DFT results

## Ga2Mo3N6 (Cmcm)
r2SCAN meta-GGA results
calculated density: 7.14 g/cc
E_coh per atom: 5.13 eV atom⁻¹

## triclinic Co₃B₂ (P-1)
r2SCAN meta-GGA results
volume per atom: 8.2 Å³/atom

## orthorhombic chromic fluoride (CrF₃) (Imma)
r²SCAN+U results
calculated density: 3.62 g/cc
energy above the convex hull of competing phases: 12 meV atom⁻¹
lab value: CrF3 (rhombohedral, R-3c): density = 3.78 g/cm³ (specific gravity)

## BiNi3O6 (Pnma)
r²SCAN+U+rVV10 results
remark: the magnetic order is undecided
site magnetic moment (max.): 1.62 μB
magnetic polarization J: 0.00 T
absolute DOS spin polarization at EF: 0.00 %
energetic preference for ferromagnetism over the lowest-lying alternative ordering: -3 meV per magnetic atom

## MnFe3In3GaO12 (Cmcm)
r²SCAN+U results
elastic shear modulus: 75 GPa
modulus of elasticity: 198 GPa

## trigonal ScAg₂Sn (P3m1)
r2SCAN meta-GGA results
volume per atom: 20.5 Å³/atom

## triclinic Sr₂ZnI₆ (P-1)
r2SCAN meta-GGA results
calculated density: 4.06 g/cc
energy above the convex hull of competing phases: 27 meV atom⁻¹
E_coh per atom: 2.91 eV atom⁻¹

## Cu2GeSb2S6 (P-42m)
HSE06 hybrid DFT results
calculated min. direct gap: 1.74 eV
calculated band gap with SOC: 1.69 eV